| crystal | system | functional | remark | Ru 3d5/2 core-level binding energy (CLBE, Fermi-level reference, aligned to one measured peak) [eV] | Ru 3d5/2 core-level shift with respect to the substrate line [eV] |
|---|---|---|---|---|---|
| clean Ru(0001) surface | surface Ru atom (bonded to 9 Ru, and to 2 C of the adsorbate; 0.2 Å above the adsorbate-free surface's top heavy atom) beside intact adsorbed 1,3-dimethylimidazol-2-ylidene, surface coverage 0.99 nm⁻² | RPBE ΔSCF on r2SCAN+rVV10 geometries | its lab check passed, but had no case like this | 279.70 | -0.29 |